DFT-HSE06 run on Cu2 Pb1 Te4 Zn1 (No. 42) finished: calculated bandgap = 0.0 eV
DFT-r2SCAN run on Au1 Ca3 Pd2, (110) surface slab, thickness of about 7 Å, with substitution of the outermost Au by Hg (remark: doubtful) finished: N(E) within ~0.2 eV of EF = 0.346 states/eV per atom